Calculated properties

SCAN gives TaSi$_2$C$_3$ (P3m1, No. 156) (-1% [0001] uniaxial strain) a N(E) within ~0.2 eV of E$_F$ of 0.338 states/eV per atom. HSE06 gives Ag2InGaO4 (P-3m1) a calculated lowest direct bandgap of 2.752 eV. MACE-MPA-0 (machine-learned potential) gives RuWTa$_4$ (P4/mmm, No. 123) a volume of 17.0 A^3/atom. r²SCAN+SOC predicts that A15 V3Ir (Pm-3n) (-3% uniaxial strain along [001]) has a N(E) within ~0.2 eV of E$_F$ of 0.551 states/eV per atom, an E$_{strain}$ of 17.06 meV atom⁻¹ and a uniaxial stress (tension positive) of -13.67 GPa. B1WC predicts that cubic double perovskite BiInCs$_2$Cl$_6$ has a lowest zone-center optical phonon frequency (negative if imaginary) of -39.89 cm⁻¹. PET-MAD-S 1.6 (machine-learned potential) predicts that KLa2F7 (Cmmm) has a volume of 20.0 A^3/atom. SCAN+rVV10 predicts that SnHfS$_3$Te (P3m1, No. 156) has an E$_f$ of -0.98 eV atom⁻¹. r²SCAN+D3(BJ) predicts that In3GaTe2SeS (Cm) has a Se–neighbour distance averaged over the 3 closest atoms of 2.567 Å and a S–neighbour distance averaged over the 3 closest atoms of 2.548 Å. MEAM (force field) predicts that Pt$_8$Co (I4/mmm, No. 139) (external pressure of 10 GPa) has a volume of 14.3 A^3/atom. LDA predicts that ordered MgS$_{0.25}$Se$_{0.75}$ (Pmmm, No. 47) (remark: doubtful: it includes the strain energy of another functional's geometry) has an E$_f$ of -1.29 eV atom⁻¹. PBEsol gives tetragonal LaSeF (remark: doubtful) a ⟨ε$_∞$⟩ of 6.633 and an orientationally averaged refractive index in the long-wavelength limit of 2.575. vdW-DF3-opt1 predicts that ordered MoS$_{1.5}$Se$_{0.5}$ (Pm, No. 6) has a volume of 18.2 A^3/atom.